DFT results

| Formula | Space group | Case | Functional | Remark | ²⁹Si Fermi contact term [MHz] | Anisotropic part b of the silicon-29 hyperfine interaction (where A∥ = a + 2b) [MHz] |
|---|---|---|---|---|---|---|
| 3C-SiC | - | B on the Si site, 3C polytype, charge 0, spin 1/2, about C3v symmetry, nucleus: Si with 4 C at 1.89 Å, 3.47 Å from the atom with the most spin, mean of 3 alike | DD-PBE0 on HSE06 geometries | the isotropic part lacks core polarization | 2.93 | -0.30 |
| Si-I | - | substitutional Cr, charge 0, spin 1, about Td symmetry, nucleus: Si with 4 Si at 2.35 to 2.36 Å, 5.95 Å from the atom with the most spin, mean of 12 alike | DD-PBE0 on HSE06 geometries | may be spin-contaminated; the isotropic part lacks core polarization | 3.11 | 0.79 |
| β-Si3N4 | P63/m | interstitial Fe, charge 0, spin 1, about S6 symmetry, nucleus: Si with 4 N at 1.73 to 1.74 Å, 3.46 Å from the atom with the most spin, mean of 6 alike | r2SCAN on HSE06 geometries | the isotropic part lacks core polarization | 3.74 | -0.46 |
| α-quartz SiO2 | P3221 | P on Si's site next to interstitial F, charge +1, spin 1/2, about C1 symmetry, nucleus: Si with 4 O at 1.59 to 1.68 Å, 1.68 Å from the atom with the most spin | DFT-HSE06 | HSE06, which gave the structure, may spread the hole too far; the isotropic part lacks core polarization | 25.1 | -1.05 |
| zinc-blende SiGe | F-43m | vacancy of Si next to interstitial H, an ordered alloy, charge 0, spin 1/2, about Cs symmetry, nucleus: Si with 4 Ge at 2.40 to 2.41 Å, 2.4 Å from the atom with the most spin, mean of 2 alike | DFT-HSE06 | the isotropic part lacks core polarization | -6.92 | -4.05 |
| sinoite (Si$_2$N$_2$O) | - | N vacancy adjacent to C on the N site, charge +3, spin 1/2, about C1 symmetry, nucleus: Si with 1 O at 1.56 Å, 1 N at 1.64 Å and 1 C at 1.75 Å, 1.75 Å from the atom with the most spin | PBEsol on HSE06 geometries | the isotropic part lacks core polarization | 45.4 | -2.33 |